Simulation summary

[HSE06] La5Y3S8 (R-3m), neutral La vacancy (site 1 of 3), 32-atom cell: calculated gap between filled and empty levels = 0.000 eV
[r2SCAN+D3(BJ)] Pt2S2SeTe (P2_1/m, No. 11), bromine atom occupying a sulfur lattice site (Br(S)) (site 1 of 2), substituted fraction x = 1/8: calculated gap between filled and empty levels = 0.000 eV
[HSE06] Sn3Sb4 (P-43m, No. 215), neutral antimony monovacancy (V(Sb)), 28 atoms/cell: calculated gap between filled and empty levels = 0.000 eV
[CAM-B3LYP] K2MnGeF6 (R-3, No. 148), aluminum atom occupying a germanium lattice site (Al(Ge)), substituted fraction x = 1/4 (remark: doubtful): calculated gap between filled and empty levels = 0.998 eV, net spin moment of the cell = 19 μB
[r2SCAN] In7P2As2Sb3 (P1, No. 1), neutral arsenic monovacancy (V(As)) (site 1 of 2), 28 atoms/cell: calculated gap between filled and empty levels = 0.000 eV
[LDA] In2Ga3As4Sb (F222, No. 22): calculated gap between filled and empty levels = 0.000 eV
[PBEsol] Sr2AgBi (Fm-3m, No. 225), neutral hydrogen interstitial (H(i)), 32 atoms/cell: calculated gap between filled and empty levels = 0.000 eV
[optB86b-vdW] ordered In0.75Ga0.25Sb (P-4m2, No. 115), neutral indium monovacancy (V(In)) (site 1 of 2), 32 atoms/cell: calculated gap between filled and empty levels = 0.000 eV
[LDA] enargite-type Cu3PSe4, tin atom occupying a copper lattice site (Sn(Cu)) (site 1 of 2), substituted fraction x = 1/12: calculated gap between filled and empty levels = 0.000 eV
[r2SCANh] TlSbO3 (R-3, No. 148), fluorine atom occupying an oxygen lattice site (F(O)), substituted fraction x = 1/18: calculated gap between filled and empty levels = 1.591 eV, net spin moment of the cell = 1 μB, largest spin moment on one atom = 0.153 μB
[DSH] CdZn5S4Te2 (P3m1, No. 156), bismuth atom occupying a tellurium lattice site (Bi(Te)) (site 1 of 2), substituted fraction x = 1/8 (remark: doubtful: a missing or small moment may come from starting with too little spin, or none): calculated gap between filled and empty levels = 0.000 eV, net spin moment of the cell = 0.000 μB, largest spin moment on one atom = 0.000 μB
[r2SCAN] CsCl-type BeTi, copper atom occupying a titanium lattice site (Cu(Ti)), substituted fraction x = 1/32: calculated gap between filled and empty levels = 0.000 eV